Computed values

Calculations on the AcTlSe2(11-20) surface (space group R-3m) (9.0 Å thin film) with HSE06 yield an E_vac − E_VBM of 4.66 eV.
With r2SCAN, we obtain for the LaCu2InO4(11-20) surface (space group P-3m1) (9.0 Å thin film) an E_vac − E_VBM of 4.01 eV.
With PBEsol, we obtain for the CdZn4Se2Te3(11-20) surface (space group R3m) (6.3 Å thin film) an E_vac − E_VBM of 5.41 eV.
Calculations on the Hg4ZnSe2Te3(100) surface (space group Imm2) (4.4 Å thin film) with PBEsol yield an E_vac − E_VBM of 5.04 eV.
Calculations on the Pb4SnSe5(100) surface (space group C2/m) (12.4 Å thin film) with r2SCAN yield an E_vac − E_VBM of 4.71 eV.
With r2SCAN+rVV10, we obtain for the KHgS(001) surface (space group C2/m) (14.2 Å thin film) an E_vac − E_VBM of 3.23 eV.
With HSE06, we obtain for the Cd3Zn2SeTe4(11-20) surface (space group R3m) (8.8 Å thin film) an E_vac − E_VBM of 5.85 eV.
Calculations on the (010) surface of Pb4SSeTe2 (space group C2/m) (4.4 Å film) with HSE06 yield an E_vac − E_VBM of 5.15 eV.
Calculations on the Ga3Al2P5(100) surface (space group C2) (4.3 Å thin film) with HISS yield an E_vac − E_VBM of 5.52 eV.
With PBEsol, we obtain for the PdAgO2(100) surface (space group C2/m) (5.7 Å thin film) an E_vac − E_VBM of 4.46 eV.
With N12-SX, we obtain for the CdHg2S2Se(010) surface (space group Cmc2_1) (7.3 Å thin film) an E_vac − E_VBM of 5.94 eV.
With r2SCAN, we obtain for the lead dioxide(100) surface (space group C2/m) (7.8 Å thin film) an E_vac − E_VBM of 7.83 eV.
With PBEsol, we obtain for V_Bi^{0} in a sheet of NiBi2F8 (supercell size: 33 atoms) (remark: doubtful) an E_vac − E_VBM of 7.73 eV.
With LDA, we obtain for the (100) surface of K2HgGeSe4 (space group I-42m) (15.9 Å film) an E_vac − E_VBM of 5.67 eV.
With PBEsol, we obtain for the Tl4InBr5(100) surface (space group I4/m) (15.5 Å thin film) an E_vac − E_VBM of 5.01 eV.
With MS-PBEl, we obtain for the Ba2SiO2S2(010) surface (space group P2_1/m) (12.1 Å thin film) an E_vac − E_VBM of 5.29 eV.